Computed values

Within DFT-HSE06, the (110) surface of Fr2RbLuF6 [Fm-3m] (6.8 Å film) is found to have a specific surface energy of 0.22 J/m².
Within vdW-DF3-opt1, the V$_{\mathrm{Ba}}^{0}$ defect (site 2 of 2) in trigonal Ba$_{3}$Sc$_{2}$BiO$_{9}$ [P$\bar{3}$m1] (30-atom supercell, elemental reference states) (remark: doubtful: it includes the strain energy of another functional's geometry) is found to have a ΔE$_{f}$ of 9.83 eV.
Within GAM, Ba4SnF10 [I4/m] (remark: doubtful: it includes the strain energy of another functional's geometry) is found to have an enthalpy of formation of -3.58 eV per atom.
monoclinic Ge$_{3}$Si$_{4}$C$_{3}$ [Cm] was studied in DFT-PBEsol, where its enthalpy of formation equals 0.23 eV per atom.
Mg3PdGa [Pmmn] was studied in LAK (remark: doubtful: it includes the strain energy of another functional's geometry), where its enthalpy of formation equals -0.33 eV per atom.
The C$_{\mathrm{i}}^{0}$ defect in hexagonal BaLaPt$_{8}$B$_{2}$ [P6/mmm] (36 atoms per supercell) was studied in DFT-r2SCAN, where its largest host-atom relaxation distance equals 0.631 Å.
The Bi$_{\mathrm{Po}}$ defect in tetragonal FrLiZnPo$_{2}$ [I$\bar{4}$m2] (substitution level 1/10) was studied in DFT (LDA), where its total magnetic moment per cell equals 1 Bohr magnetons and its maximum local spin moment equals 0.354 Bohr magnetons.
tetragonal Pt$_{2}$Ge [I4/mmm] was studied in DFT-PBEsol, where its density of states within about 0.4 eV of the Fermi energy equals 0.281 states/eV per atom.
The V$_{\mathrm{Al}}^{0}$ defect in monoclinic YInAlN$_{3}$ [P2$_{1}$] (36 atoms per supercell) was studied in DFT-HSE06, where its calculated widest band gap in the vicinity of the Fermi level equals 1.411 eV, its calculated HOMO-LUMO gap equals 1.411 eV, its total magnetic moment per cell equals 3 Bohr magnetons and its maximum local spin moment equals 0.731 Bohr magnetons.
The Zn$_{\mathrm{Ga}}$ defect in orthorhombic YCu$_{4}$Ga [Cmmm] (substitution level 1/6) was studied in DFT-PBEsol, where its substitutional energy equals 0.49 eV.
Within DFT-r2SCAN, YSc3GeBiTe2 [Pm] is found to have an enthalpy of formation of -1.20 eV per atom.
Within rev-vdW-DF2, trigonal ScSiTe$_{3}$ [P$\bar{3}$1m] is found to have a reciprocal of the direction-averaged inverse hole effective mass of 0.275 m0, a Voigt–Reuss–Hill shear modulus of 17.43 GPa, an E$_{VRH}$ of 42.83 GPa, a stiffness matrix element C11 of 75.35 GPa and a stiffness matrix element C12 of 17.80 GPa.
Within rev-vdW-DF2, Bi substituting for Hg in Ag2HgSnSe2Te2 [Fmm2] (1 in 4) is found to have a density of states within about 0.4 eV of the Fermi energy of 0.164 states/eV per atom.
ZrTaNi4Si4 [Cmmm] was studied in DFT-r2SCAN, where its mean separation ⟨d⟩ between zirconium and its 16 closest neighbors equals 2.945 Å.
A (110)-oriented surface of tetragonal Sc$_{2}$NiAl [P4/mmm] (11.3 Å thick film) was studied in DFT-r2SCAN, where its workfunction equals 3.80 eV.
Within DFT-HSE06, a (101)-oriented surface of tetragonal ScHfAg$_{4}$ [P4/mmm] (13.0 Å thick film) is found to have a density of states within about 0.2 eV of the Fermi energy of 0.575 states/eV per atom.